Calculated properties

compound, case, method, remark, result
"Y-Nb co-doped m-HfO2 (P21/c), 6.25 cat% Y and 6.25 cat% Nb", "in-plane lattice fixed to the polar phase's (001) plane at +2% biaxial strain, most stable orientation of this phase, one Hf28Y2Nb2O64 special quasirandom structure", r²SCAN+rVV10, not checked against measurements, "mean static relative permittivity at constant strain 18.3; clamped out-of-plane static permittivity, with the long and twofold axes both in the film plane 21.0; ⟨ε∞⟩ 4.64; smallest principal value of εr^S (static) 15.0; intermediate principal value of the clamped static dielectric tensor 18.6; highest principal static k value at fixed strain 21.1"
"tetragonal (P42/nmc) HfO2 doped with Sc on 6.25% of the cation sites, with compensating vacancies on 1.56% and uncompensated vacancies on 1.56% of the O sites", "no applied stress, one SQS realization with cell contents Hf30Sc2O62", r²SCAN, "the same calculation in r2SCAN+rVV10 missed its lab check; the tetragonal cell is distorted, and is tetragonal only on average", mean static relative permittivity at constant strain 29.2; smallest principal value of εr^S (static) 20.1; intermediate principal value of the clamped static dielectric tensor 30.3; highest principal static k value at fixed strain 37.4
"aluminum-doped HfO2 in the polar Pca2_1 phase, Al on 6.25% of cation sites with compensating V_O on 1.56% of O sites", "(001) layer biaxially strained by -2%, one Hf30Al2O63 quasirandom cell, no configurational averaging", r²SCAN, not checked against measurements, "mean static relative permittivity at constant strain 22.1; κ along the surface normal of the film (static, fixed strain) 26.0; ⟨ε∞⟩ 4.63; ε11^S (static, a = long axis) 18.8; b-axis static k value at fixed strain 21.6; polar-axis (c) static dielectric constant, strain-clamped 26.0"
layered perovskite Sr2TiO4 (Ruddlesden-Popper type) with Ca occupying 4 of the Sr sites in every 4 formula units, "lowest arrangement found, stress-free, space group P-421m, the ideal Ruddlesden-Popper cell's axes a ≤ b, single domain at 0 K and fixed strain", r²SCAN+rVV10 with PBEsol's Born charges and ε∞, this method missed its lab check, average total (electronic + ionic) dielectric constant 49.2; εs along a 64.2; total (electronic + ionic) dielectric constant along b 64.2; total (ionic + electronic) dielectric constant in the c direction 19.1
"ZrO2:(Y,Nb) in the polar Pca2₁ phase, on 6.25% and 6.25% of cation sites respectively", "(001) layer biaxially strained by -2%, one Zr28Y2Nb2O64 quasirandom cell, no configurational averaging", r²SCAN, not checked against measurements, "mean static relative permittivity at constant strain 25.0; κ along the surface normal of the film (static, fixed strain) 27.6; ⟨ε∞⟩ 5.08; ε11^S (static, a = long axis) 21.3; b-axis static k value at fixed strain 26.0; polar-axis (c) static dielectric constant, strain-clamped 27.6"
monoclinic (P21/c) Hf0.5Zr0.5O2 with Ga on 6.25% of the cation sites and compensating vacancies on 1.56% of the O sites, "clamped to the polar phase's (001) plane at -3% biaxial strain, in its own lowest orientation, one quasi-random Hf15Zr15Ga2O63 cell", GGA-PBEsol, not checked against measurements, "mean static relative permittivity at constant strain 18.4; ε⊥ at constant strain (long axis ∥ film normal, twofold axis in the film plane) 16.0; ⟨ε∞⟩ 5.12; smallest principal value of εr^S (static) 15.6; intermediate principal value of the clamped static dielectric tensor 19.1; highest principal static k value at fixed strain 20.5"
tetragonal (P42/nmc) HfO2 with Gd on 6.25% of the cation sites and compensating vacancies on 1.56% of the O sites, "clamped to the polar phase's (111) plane at -1% biaxial strain, in its own lowest orientation, one quasi-random Hf30Gd2O63 cell", r²SCAN+rVV10, "this method missed its lab check; the tetragonal cell is distorted, and is tetragonal only on average", "mean static relative permittivity at constant strain 30.3; static permittivity normal to the film at fixed strain, with its fourfold axis at about 55° to the film's normal 28.2; smallest principal value of εr^S (static) 20.8; intermediate principal value of the clamped static dielectric tensor 32.1; highest principal static k value at fixed strain 38.1"
Si-doped monoclinic Hf0.5Zr0.5O2 (P21/c) with 6.25% of cation sites substituted, "in-plane lattice fixed to the polar phase's (111) plane at +3% biaxial strain, most stable orientation of this phase, one Hf15Zr15Si2O64 special quasirandom structure", LDA, not checked against measurements, "mean static relative permittivity at constant strain 19.6; static permittivity normal to the film at fixed strain, with its long axis at about 55° to the film's normal, its twofold axis at about 55° to the film's normal and the normal within its obtuse angle 19.6; ⟨ε∞⟩ 5.17; smallest principal value of εr^S (static) 16.0; intermediate principal value of the clamped static dielectric tensor 20.7; highest principal static k value at fixed strain 22.2"
defective SrTiO3 in the perovskite structure with 1 O vacancy and 2 Ti-site Ga per 4 f.u., "lowest arrangement found, stress-free, space group Amm2, pseudocubic axes a ≤ b ≤ c, single domain at 0 K and fixed strain", LDA, the same calculation in r2SCAN+rVV10 missed its lab check; its symmetry isn't settled; omits the quantum motion that keeps real SrTiO3 non-polar, average total (electronic + ionic) dielectric constant 41.6; εs along a 36.0; total (electronic + ionic) dielectric constant along b 63.7; total (ionic + electronic) dielectric constant in the c direction 25.2
NaCl-type MgO–BeO superlattice with (001) orientation, "7 and 1 cation planes in turn, stress-free, space group P21, pseudocubic axes a ≤ b, single domain at 0 K and fixed strain", GGA-PBEsol, "not checked against measurements; functionals give different space groups; r2SCAN+rVV10 misses the rise in permittivity seen in real (Be,Mg)O films", average total (electronic + ionic) dielectric constant 11.1; total (electronic + ionic) out-of-plane dielectric constant 13.0; εs along a 10.0; total (electronic + ionic) dielectric constant along b 10.2; total (ionic + electronic) dielectric constant in the c direction 13.0
"In-Ta co-doped m-ZrO2 (P21/c), 6.25 cat% In and 6.25 cat% Ta", "no applied stress, one SQS realization with cell contents Zr28In2Ta2O64", GGA-PBEsol, -, mean static relative permittivity at constant strain 21.0; smallest principal value of εr^S (static) 17.1; intermediate principal value of the clamped static dielectric tensor 22.0; highest principal static k value at fixed strain 23.9
"ZrO2:(Mg,Ta) in the polar Pca2₁ phase, on 3.12% and 6.25% of cation sites respectively", "no applied stress, one SQS realization with cell contents Zr29Ta2MgO64", r²SCAN+rVV10, -, "mean static relative permittivity at constant strain 25.3; ε11^S (static, a = long axis) 21.6; b-axis static k value at fixed strain 27.3; polar-axis (c) static dielectric constant, strain-clamped 27.0"
polar Pca2₁ phase of ZrO2 with 6.25 cat.% Ge, "(001) layer biaxially strained by +1%, one Zr30Ge2O64 quasirandom cell, no configurational averaging", r²SCAN+rVV10, not checked against measurements, "mean static relative permittivity at constant strain 28.1; κ along the surface normal of the film (static, fixed strain) 31.7; ⟨ε∞⟩ 4.98; ε11^S (static, a = long axis) 20.7; b-axis static k value at fixed strain 31.9; polar-axis (c) static dielectric constant, strain-clamped 31.7"
Ba-doped tetragonal (P42/nmc) ZrO2 with Ba on 3.12% of cation sites and compensating vacancies on 1.56% of O sites, "in-plane lattice fixed to the polar phase's (001) plane at -2% biaxial strain, most stable orientation of this phase, one Zr31BaO63 special quasirandom structure", GGA-PBEsol, the same calculation in r2SCAN+rVV10 missed its lab check, "mean static relative permittivity at constant strain 51.9; total (electronic + ionic) out-of-plane dielectric constant at fixed strain, with the fourfold axis normal to the film 22.8; smallest principal value of εr^S (static) 22.6; intermediate principal value of the clamped static dielectric tensor 60.0; highest principal static k value at fixed strain 73.0"
(111) SrTiO3/CaZrO3 perovskite SL, "3 and 1 cation planes in turn, stress-free, space group R3, pseudocubic axes a ≤ b ≤ c, single domain at 0 K and fixed strain", LDA, "the same calculation in r2SCAN+rVV10 missed its lab check; the cell is polar, so this may be a frozen ferroelectric's response; omits the quantum motion that keeps real SrTiO3 non-polar", average total (electronic + ionic) dielectric constant 62.7; total (electronic + ionic) out-of-plane dielectric constant 61.5; εs along a 62.3; total (electronic + ionic) dielectric constant along b 62.5; total (ionic + electronic) dielectric constant in the c direction 63.1
rutile TiO2, "(110) film clamped to the lattice of RhO2, space group Cmm2, the ideal rutile cell's axes a ≤ b, single domain at 0 K and fixed strain", LDA, "the same calculation in r2SCAN+rVV10 missed its lab check; the cell is polar, so this may be a frozen ferroelectric's response; undoped rutile TiO2 comes out much too soft", average total (electronic + ionic) dielectric constant 153; static dielectric constant perpendicular to the film 211; εs along a 156; total (electronic + ionic) dielectric constant along b 156; total (ionic + electronic) dielectric constant in the c direction 147
polar orthorhombic (Pca21) HfO2 with uncompensated vacancies on 1.56% of the O sites, "(001) film at 0% biaxial strain, Hf32O63 cell", r²SCAN, not checked against measurements, "mean static relative permittivity at constant strain 21.7; κ along the surface normal of the film (static, fixed strain) 22.0; ⟨ε∞⟩ 4.87; ε11^S (static, a = long axis) 19.3; b-axis static k value at fixed strain 23.7; polar-axis (c) static dielectric constant, strain-clamped 22.0"
polar orthorhombic (Pca21) Hf0.5Zr0.5O2 with Sr on 3.12% of the cation sites and compensating vacancies on 1.56% of the O sites, "(001) film at -2% biaxial strain, one quasi-random Zr16Hf15SrO63 cell", r²SCAN+rVV10, not checked against measurements, "mean static relative permittivity at constant strain 21.7; κ along the surface normal of the film (static, fixed strain) 24.1; ⟨ε∞⟩ 4.86; ε11^S (static, a = long axis) 18.9; b-axis static k value at fixed strain 22.0; polar-axis (c) static dielectric constant, strain-clamped 24.1"
"Hf0.5Zr0.5O2 with the monoclinic P21/c structure, Al acceptors on 6.25% of the cation sublattice, O-site vacancies (1.56%) providing charge compensation", "in-plane lattice fixed to the polar phase's (001) plane at -2% biaxial strain, most stable orientation of this phase, one Hf15Zr15Al2O63 special quasirandom structure", r²SCAN, not checked against measurements, "mean static relative permittivity at constant strain 18.1; ε⊥ at constant strain (long axis ∥ film normal, twofold axis in the film plane) 15.9; ⟨ε∞⟩ 4.63; smallest principal value of εr^S (static) 15.1; intermediate principal value of the clamped static dielectric tensor 18.8; highest principal static k value at fixed strain 20.3"
Y-doped tetragonal (P42/nmc) Hf0.5Zr0.5O2 with Y on 12.5% of cation sites and compensating vacancies on 3.12% of O sites, "in-plane lattice fixed to the polar phase's (111) plane at 0% biaxial strain, most stable orientation of this phase, one Hf14Zr14Y4O62 special quasirandom structure", LDA, "the same calculation in r2SCAN+rVV10 missed its lab check; the tetragonal cell is distorted, and is tetragonal only on average", "mean static relative permittivity at constant strain 28.0; static permittivity normal to the film at fixed strain, with its fourfold axis at about 55° to the film's normal 27.1; smallest principal value of εr^S (static) 26.6; intermediate principal value of the clamped static dielectric tensor 26.8; highest principal static k value at fixed strain 30.5"
anatase-type TiO2 with Ti-site co-doping by 1 Y and 1 Sb per 8 formula units, "stress-free P1 cell, most stable atomic arrangement found, axes from the ideal anatase lattice (a ≤ b), evaluated for a single domain at 0 K with strain clamped", GGA-PBEsol, "the same calculation in r2SCAN+rVV10 missed its lab check; functionals disagree on whether it's polar; the cell is polar, so this may be a frozen ferroelectric's response", average total (electronic + ionic) dielectric constant 39.1; εs along a 40.0; total (electronic + ionic) dielectric constant along b 55.7; total (ionic + electronic) dielectric constant in the c direction 21.5
Ti-doped monoclinic Hf0.5Zr0.5O2 (P21/c) with 3.12% of cation sites substituted, "no applied stress, one SQS realization with cell contents Zr16Hf15TiO64", LDA, -, mean static relative permittivity at constant strain 19.0; smallest principal value of εr^S (static) 15.3; intermediate principal value of the clamped static dielectric tensor 19.8; highest principal static k value at fixed strain 21.9
"TiO2/GeO2 superlattice (rutile phase, (001) stacking)", "1 and 1 cation planes in turn, stress-free, space group Cmmm, the ideal rutile cell's axes a ≤ b, single domain at 0 K and fixed strain", LDA, the same calculation in r2SCAN+rVV10 missed its lab check; undoped rutile TiO2 comes out much too soft, average total (electronic + ionic) dielectric constant 56.5; total (electronic + ionic) out-of-plane dielectric constant 113; εs along a 28.4; total (electronic + ionic) dielectric constant along b 28.4; total (ionic + electronic) dielectric constant in the c direction 113
t-phase (P42/nmc) HfO2 with La and Gd dopants on 6.25% and 6.25% of the cation sites and compensating vacancies on 3.12% of the O sublattice, "no applied stress, one SQS realization with cell contents Hf28La2Gd2O62", r²SCAN+rVV10, "this method missed its lab check; the tetragonal cell is distorted, and is tetragonal only on average", mean static relative permittivity at constant strain 33.5; smallest principal value of εr^S (static) 23.3; intermediate principal value of the clamped static dielectric tensor 36.8; highest principal static k value at fixed strain 40.2
rutile TiO2 with 1 Ti replaced by Mg and 1 oxygen vacancy in a supercell of 8 formula units, "lowest-energy arrangement considered, +2% biaxial epitaxial strain, (001) film, space group Cm, ideal rutile axes ordered a ≤ b, single-domain state at 0 K with strain held fixed", r²SCAN+rVV10 with PBEsol's Born charges and ε∞, "this method missed its lab check; functionals disagree on whether it's polar; the cell is polar, so this may be a frozen ferroelectric's response; undoped rutile TiO2 comes out much too soft", average total (electronic + ionic) dielectric constant 96.5; static dielectric constant perpendicular to the film 114; εs along a 87.6; total (electronic + ionic) dielectric constant along b 87.6; total (ionic + electronic) dielectric constant in the c direction 114
"Ti-doped t-ZrO2 (P42/nmc, 12.5% Ti on cation sites)", "in-plane lattice fixed to the polar phase's (001) plane at 0% biaxial strain, most stable orientation of this phase, one Zr28Ti4O64 special quasirandom structure", LDA, the same calculation in r2SCAN+rVV10 missed its lab check; linear only in small fields, mean static relative permittivity at constant strain 51.7; clamped out-of-plane static dielectric constant with the c axis lying in the film plane 70.1; smallest principal value of εr^S (static) 20.3; intermediate principal value of the clamped static dielectric tensor 54.3; highest principal static k value at fixed strain 80.7
"iron-doped Hf0.5Zr0.5O2 in the polar Pca2_1 phase, Fe on 18.8% of cation sites with compensating V_O on 4.69% of O sites", "no applied stress, one SQS realization with cell contents Hf13Zr13Fe6O61", r²SCAN+rVV10, an electronic state is unsure, "mean static relative permittivity at constant strain 24.3; ε11^S (static, a = long axis) 21.6; b-axis static k value at fixed strain 25.3; polar-axis (c) static dielectric constant, strain-clamped 25.8"
polar orthorhombic ZrO2 containing Si on 6.25% of cation sites and uncompensated V_O on 3.12% of O sites, "no applied stress, one SQS realization with cell contents Zr30Si2O62", r²SCAN, not checked against measurements, "mean static relative permittivity at constant strain 26.1; ⟨ε∞⟩ 5.27; ε11^S (static, a = long axis) 20.5; b-axis static k value at fixed strain 27.9; polar-axis (c) static dielectric constant, strain-clamped 29.8"
"monoclinic (P21/c) ZrO2 with Ce on 12.5% of the cation sites, with the dopants filling adjacent cation planes in turn, normal to the polar phase's b axis", "stress-free, Zr28Ce4O64 cell", LDA, -, mean static relative permittivity at constant strain 21.3; smallest principal value of εr^S (static) 18.0; intermediate principal value of the clamped static dielectric tensor 22.0; highest principal static k value at fixed strain 24.0
Y-doped tetragonal (P42/nmc) Hf0.5Zr0.5O2 with Y on 6.25% of cation sites and compensating vacancies on 1.56% of O sites, "in-plane lattice fixed to the polar phase's (001) plane at +3% biaxial strain, most stable orientation of this phase, one Hf15Zr15Y2O63 special quasirandom structure", r²SCAN, "the same calculation in r2SCAN+rVV10 missed its lab check; the tetragonal cell is distorted, and is tetragonal only on average", mean static relative permittivity at constant strain 30.9; clamped out-of-plane static dielectric constant with the c axis lying in the film plane 32.4; smallest principal value of εr^S (static) 17.6; intermediate principal value of the clamped static dielectric tensor 30.2; highest principal static k value at fixed strain 44.9
monoclinic (P21/c) Hf0.5Zr0.5O2 with Ge on 6.25% of the cation sites, "clamped to the polar phase's (111) plane at -2% biaxial strain, in its own lowest orientation, one quasi-random Hf15Zr15Ge2O64 cell", r²SCAN+rVV10, not checked against measurements; the monoclinic phase is strongly distorted, "mean static relative permittivity at constant strain 20.9; clamped out-of-plane static permittivity, long axis ≈55° and twofold axis ≈55° from the film normal, normal within its acute angle 19.6; ⟨ε∞⟩ 4.69; smallest principal value of εr^S (static) 15.6; intermediate principal value of the clamped static dielectric tensor 20.8; highest principal static k value at fixed strain 26.3"
"tetragonal P42/nmc Hf0.5Zr0.5O2 with Ca and W substituting 6.25% and 6.25% of the cations, respectively", "no applied stress, one SQS realization with cell contents Hf14Zr14Ca2W2O64", HSE06, "the same calculation in r2SCAN+rVV10 missed its lab check; the tetragonal cell is distorted, and is tetragonal only on average", mean static relative permittivity at constant strain 44.1; smallest principal value of εr^S (static) 21.2; intermediate principal value of the clamped static dielectric tensor 50.0; highest principal static k value at fixed strain 61.0